First-principles data

Crystal; Symmetry; Case; Functional; Remark; Result
a-Ga-Zn-O (cation ratio Ga:Zn = 5:1); -; O atom (bonded to 3 Ga at 1.86 to 2.06 Å), defect-free, quenched sample 4; r2SCAN; "such values missed their lab check; a learned potential made the glass"; "¹⁷O quadrupole coupling constant (C_Q) 5.09 MHz; quadrupole asymmetry parameter η 0.64"
gallium aluminum antimonide (GaAlSb2); P-4m2; Si_i center, an ordered alloy; r2SCAN+rVV10; -; "nearest-neighbor Si-Ga distance (charge state 0) 2.34 Å; nearest-neighbor Si-Ga distance (charge state -1) 2.36 Å"
hydroxylated (001) surface of anatase TiO2 with 4.7 terminal OH groups per nm²; -; "Ti atom (in C2H7O3Ti; bonded to 3 O, and to 2 O of the surface) of the adsorbed product of the step O-Ti(OMe)3* + H2O → O-Ti(OH)(OMe)2* + MeOH (earlier: Ti(OMe)4 monomer binds at O-H and loses OMe as MeOH), coverage 0.78 per nm²"; r2SCAN+rVV10; "the real surface's full reconstruction is left out; the product may have lower forms"; "Ti-O bond length (min) 1.79 Å; largest bond length d(Ti–O) 1.96 Å; shortest Ti(adsorbate)–O(surface) bond length 1.87 Å; maximum Ti–O bond distance to the substrate 1.99 Å; vertical offset Δz from the highest non-H atom of the pre-adsorption surface 0.8 Å"
clean C54 TiSi2(001) surface; -; "surface Ti atom (bonded to H and 8 Si, and to C and Si of the adsorbate; level with the adsorbate-free surface's top heavy atom) beside reacted SiMe3(OMe) (split into C3H9Si (on Si and Ti) and CH3O (on Ti)), coverage 0.64 per nm²"; r2SCAN+rVV10; "the thin slab distorts; the surface is metastable, as it has a lower form; other products may be lower"; "d_Ti-H 2.13 Å; Ti-Si bond length (min) 2.55 Å; largest bond length d(Ti–Si) 2.90 Å; Ti–C bond length to the adsorbate 2.59 Å; Ti–Si bond length to the adsorbate 2.90 Å"
elementary step CH3C(CH3)NCHCH* + * → CH3C(CH3)N* + C2H2* on Al-terminated Ni2Al3(10-11); -; -; RPBE//rev-vdW-DF2; not checked against measurements; reaction energy E_rxn, non-interacting separate adsorbates -0.82 eV
aqueous Zr-O scission with OH⁻ as the etching species (Zr(OH)2F-OZr(OH)3 cluster for ZrO2); -; 3 further explicit waters, etchant at 1 mol/L, hydrolysis; LC-ωPBE-D3(BJ)/SMD//B3LYP-D4; "this method missed its lab check; includes the metal's uptake of water; the metal may hold too few waters; forms with a further bridge, which can be much lower, were left out"; "G(reactant complex) − G(separated reactants) at 25 °C -123.3 kJ/mol; Gibbs free energy of activation for Zr–O bond cleavage at 25 °C relative to the separated reactants -71.4 kJ/mol"
α-cristobalite SiO2(101) surface with 4.9 single silanol groups per nm²; -; band of the O-H stretch of weakly hydrogen-bonded OH bonded to Ru and Si (one mode per cell) at the reacting site after the step Ru(chd)(CO)3 → Ru(chd)(CO)2* + CO (chd = 1,3-cyclohexadiene), 1.6 nm² cell; r2SCAN+rVV10; "such values missed their lab check in r2SCAN+rVV10; the product may have lower forms"; "harmonic frequency ω 3674 1/cm; harmonic frequency with H replaced by D 2676 1/cm"
bare θ-TaN(0001), ending in Ta; -; "surface Ta atom (bonded to 3 N, and to 2 Cl of the adsorbate; level with the adsorbate-free surface's top heavy atom; one of 2 alike) beside reacted MoCl5 (split into Cl2Mo (on Ta) and 3 × Cl (on Ta)), coverage 1.12 per nm²"; PBEsol ΔSCF on r2SCAN+rVV10 geometries; "its lab check passed, but had no case like this; the surface is metastable, as it has a lower form; its calibration, in a metal, may not carry over; other products may be lower"; Ta 4f7/2 BE (vs. EF, one-point calibration to experiment) 23.01 eV
amorphous Hf0.5Zr0.5O2 on an amorphous SiO2 substrate; -; "Zr atom (bonded to 6 O at 2.05 to 2.38 Å; 2.1 Å from the defect's centre; 4.9 Å into the amorphous Hf0.5Zr0.5O2 from the other interface) at an O vacancy (charge -2; 5.6 Å into the amorphous Hf0.5Zr0.5O2 from the interface) in a stack"; HSE06 ΔSCF; "atoms' shifts narrowly missed their lab check; one small model of the interface; includes a wider rearrangement of the stack"; Zr 3d XPS peak shift toward higher binding energy from the average position inside the amorphous Hf0.5Zr0.5O2 before the defect is introduced -2.48 eV
amorphous In-Ga oxide (In:Ga = 1:1); -; O atom (bonded to 2 In and 1 Ga at 1.87 to 2.13 Å), defect-free, quenched sample 7; r2SCAN; "such values missed their lab check; a learned potential made the glass"; "¹⁷O quadrupole coupling constant (C_Q) 4.35 MHz; quadrupole asymmetry parameter η 0.30"
gaseous Rh(C9H15O2)3 (C9H15O2 has SMILES CCCCC(C(C)=O)=C(C)[O-]); -; from the crystal with space group P-1, 2 formula units per primitive cell, hypothetical packing copied from the Co analogue; rev-vdW-DF2; -; "μ 0.87 D; mean distance between bonded rhodium and oxygen atoms 1.993 Å"
adsorbate-free W (110) facet; -; "Cl atom (bonded to 3 W of the surface; one of 2 alike) of the adsorbed product of the step TiCl3* → TiCl2* + Cl* (earlier: TiCl4 dissociates at its bond to Cl), coverage 0.88 per nm²"; r2SCAN on r2SCAN+rVV10 geometries; the product may have lower forms; "ground-state Bader charge of Cl -0.63 e; atoms-in-molecules (AIM) charge on Cl with the core vacancy present and its charge counted -0.12 e; Bader electrons gained by the adsorbate upon core-hole creation (overestimates the charge transfer) 0.54"
β-gallia; -; Fe_Ga–Ca_Ga, in its lowest form at each charge; DD-r2SCAN; not checked against measurements; "(+/0) defect level above the top of the valence band 0.94 eV; linear pressure coefficient of ε(+1/0) − E_VBM 16 meV/GPa; pressure derivative of the (+1/0) level depth below the conduction-band minimum 28 meV/GPa"
polar orthorhombic (Pca21) HfO2 with Sn on 6.25% of the cation sites; -; (111) film at +2% biaxial strain, one quasi-random Hf30Sn2O64 cell, uniform polarization reversal through the tetragonal structure; LDA; "not checked against measurements; the tetragonal structure is distorted"; "activation barrier for ferroelectric switching 64.7 meV per formula unit; E_reversed − E_initial (dopants fixed in place) 4.2 meV per formula unit; Ps along c (ΔP/2) 50.1 μC cm⁻²"
the aqueous cleavage of the Ge-H bond of Ge(SiH3)3-H (a cluster model of SiGe) by acid hydrolysis with H3O⁺; -; 3 further explicit waters, etchant at 1 mol/L, direct path with no adduct; ωB97M-V/SMD//B3LYP-D4; this method missed its lab check; "relative electronic energy of the pre-reactive complex (separated reactants set to zero) -22.1 kJ/mol; electronic energy of the transition state relative to the separated reactants (Ge-O forms, Ge-H breaks and H transfer) 99.5 kJ/mol; electronic energy of the exit-channel complex relative to the separated-reactant asymptote 2.6 kJ/mol"
a-Ga-Zn-O (cation ratio Ga:Zn = 1:2); -; Zn atom (bonded to 4 O at 1.97 to 2.10 Å), defect-free, quenched sample 7; HSE06 on r2SCAN geometries; "such values missed their lab check; a learned potential made the glass"; ⁶⁷Zn quadrupole coupling C_Q (eQV_zz/h) 44.9 MHz
gaseous CuHF; -; name: fluorohydridocopper; binary-encounter-Bethe (BEB) theory on Hartree-Fock orbitals with an ωB97M-V threshold; not checked against measurements; "k_ion (Maxwellian electrons, kBT = 2 eV) 5.6e-17 m³/s; k_ion (Maxwellian electrons, kBT = 3 eV) 5.9e-16 m³/s; k_ion (Maxwellian electrons, kBT = 5 eV) 4.6e-15 m³/s; k_ion (Maxwellian electrons, kBT = 10 eV) 2.7e-14 m³/s"
bare MgO(100); -; reaction Mg* + 2 HCl(g) + NMe3(g) → Mg vacancy holding 2 H + MgCl2(NMe3)(g) at a top Mg atom (originally bonded to 5 O), 1.41 nm² cell; ωB97M-V//r2SCAN+rVV10; not checked against measurements; ΔE_rxn per atom removed (overall reaction) -0.31 eV
the aqueous cleavage of the Ti-N bond of Ti(NH2)3-NHTi(NH2)3 (a cluster model of a nitrogen-rich nitride of Ti) by H2O2 (keeping its O-O bond); -; 3 further explicit waters, etchant at 1 mol/L, a path on which the metal first binds the new group; B3LYP-D4/C-PCM; "this method missed its lab check; the metal has fewer neighbors than in many solids, so may react far more easily than its film; the metal may hold too few waters; ωB97M-V's barriers on metals are below measured ones; forms with a further bridge, which can be much lower, were left out"; Gibbs free energy at 25 °C of the upper point relative to the lower point (points taken from the ωB97M-V barrier) 16.4 kJ/mol
monoclinic zirconium oxide; P21/c; O_i center, net spin 1 μB at charge -1 and 0 μB at charge -2; HSE06; "one charge is never the lowest (negative U); such energies were too low in their lab check"; "vertical optical emission energy, conduction band to defect, charge -1 before capture 1.34 eV; optical ionization energy (vertical) for electron detrapping from charge -2 4.75 eV"
gas-phase reaction BH(CH3)2 + H2 → BH2CH3 + CH4; -; -; PW6B95-D3(BJ)//ωB97X-D3(BJ); the same calculation in ωB97M-V missed its lab check on activation energies; enthalpy of activation at 298 K (singlet pathway, from separated reactants) 93.1 kJ/mol
In-Ga-Zn oxide (amorphous, 1:4:1 metal atomic ratio); -; "O atom (bonded to 1 In and 2 Ga; 2.74 Å from the defect) at an O vacancy (charge 0; the missing O was bonded to 3 Ga and 1 Zn; nearest metals Ga at 1.4 Å, Ga at 1.8 Å, Ga at 2.4 Å, Zn at 2.5 Å and Ga at 3.7 Å)"; HSE06 on r2SCAN geometries; "such values missed their lab check; a learned potential made the glass"; ¹⁷O quadrupole coupling constant (C_Q) 3.94 MHz
•Si≡Si3 defect near the HfSiO4/Si(001) interface; -; 0.5 Å into the Si from interface 2, the lower (001) face of Si against HfSiO4, total charge 0, reaction: Si• + H2O → Si-OH + H; r2SCAN; "one path at one site in one model; the released atom ends up bonded, not free; an end point may not be fully relaxed; the path dips below its start; the path dips below its end; not checked against measurements"; total-energy change from initial to final state -0.25 eV
magnesium cadmium telluride (Mg3CdTe4); P-43m; vanadium substituting for Mg, an ordered alloy; HSE06; "spin-orbit coupling matters here, and is left out; less sure for a partly filled d or f shell; the host's gap may be too narrow; this method missed its lab check"; "(+/0) defect level above the top of the valence band 0.96 eV; (+/0) defect level below the bottom of the conduction band 1.79 eV"
N2O* dissociation to N2* + O* on PF3/Ru(0001) with 2.9 PF3 species/nm²; -; 1.02 nm² cell; rev-vdW-DF2; -; "N–O distance in the transition state, breaking bond 1.45 Å; TS imaginary mode frequency with a frozen slab (absolute value) 75 1/cm; transition-state net Bader charge of the adsorbate -1.19 e; change in forward activation energy on including zero-point energy -0.01 eV"
substitutional nitrogen (N_O) with additional hydrogen near the a-HfO2/a-In3GaZn2O8 heterointerface; -; 2.6 Å into the amorphous In3GaZn2O8 from interface 1; HSE06; "one site in one model; a metastable level; the glass itself may hold the carrier; the passivant doesn't stay bonded at the defect; a nearby site is lower; a lower state of another sort isn't counted; includes a wider rearrangement of the stack; this method missed its lab check"; thermodynamic transition level ε(+5/+4) relative to the valence band maximum of amorphous In3GaZn2O8 1.90 eV
Au adatom on free-standing monolayer TiS3; -; -; HSE06; "depends on the cell's size; the same atoms are lower as another defect; such values missed their lab check"; "(+/0) defect level above the top of the valence band 0.49 eV; (+/0) defect level below the bottom of the conduction band 0.61 eV; (+1/0) transition level referenced to vacuum -5.28 eV"
one NH3 molecule on free-standing monolayer h-BN with a 16-atom hole (four rings, fused as in pyrene) whose 10 rim atoms each carry one H; -; the relaxed defect's two sides differ, and one is called the upper; r2SCAN+rVV10; "r2SCAN+rVV10 missed its lab check on the few such cases measured; only a gas that has settled in a well meets a barrier"; energy at the translocation transition state relative to the isolated gas species and membrane -0.30 eV
surface reaction CCHNH2_ads → CCHNH_ads + H_ads on CoSi2(110), Co/Si termination; -; -; rev-vdW-DF2; -; "N–H distance in the transition state, breaking bond 1.43 Å; TS imaginary mode frequency with a frozen slab (absolute value) 982 1/cm; transition-state net Bader charge of the adsorbate -1.71 e; change in forward activation energy on including zero-point energy -0.18 eV"
In-Ga-Zn oxide (amorphous, 2:3:1 metal atomic ratio); -; "Zn atom (bonded to 4 O; 2.65 Å from the defect) at interstitial H (charge -1; as a hydroxyl; nearest metals Zn at 2.3 Å, Zn at 2.4 Å, Ga at 2.5 Å, Ga at 2.6 Å and Zn at 2.7 Å)"; r2SCAN; "not checked against measurements; a learned potential made the glass; metals trap two of the electrons, and in HSE06 such forms are almost never as stable as charge +1; without the cell's charged background, about 0.2 eV higher per unit of positive charge; with the core hole its sign may differ"; "initial-state Zn 1s core-level shift (CLS) from the mean Zn binding energy in the defect-free film 0.00 eV; initial-state Zn 1s core-level binding energy shift relative to the same atom in the defect-free structure 0.00 eV"
GaP (F-43m) with a substitutional oxygen concentration of 1.5×10²¹ cm⁻³ (6.25% of the phosphorus sublattice); -; periodic array of neutral dopants, at the undoped r2SCAN lattice, no spin-orbit coupling; HSE06 on r2SCAN geometries; not checked against measurements; "Ec(L) − E_CBM in the undoped host 0.238 eV; Γ-valley offset from the conduction band edge in the undoped material 0.505 eV"
a-In-Ga-O (cation ratio In:Ga = 1:5); -; "O atom (bonded to 2 In and 1 Ga; 3.27 Å from the defect) at an O vacancy holding two H (charge +2; as one H on metal and a hydroxyl; the missing O was bonded to 1 In and 2 Ga; nearest metals Ga at 1.8 Å, Ga at 1.9 Å, In at 2.3 Å, Ga at 3.1 Å and Ga at 3.3 Å)"; HSE06 on r2SCAN geometries; "such values missed their lab check; a learned potential made the glass"; ¹⁷O quadrupole coupling constant (C_Q) 6.39 MHz